Calculated properties

crystal; space group; theory; result
Bi4 Na11; Pm; r2SCAN; "largest atomic magnetic moment 0.09 μB; saturation magnetic polarisation Js 0.01 T; unsigned degree of spin polarisation at EF 15 %"
Sr2MnTeO6; Fm-3m; PBE with spin-orbit coupling in second variation; orbital part of the moment on the most strongly magnetic atom with the Perdew-Burke-Ernzerhof functional 0.001 μB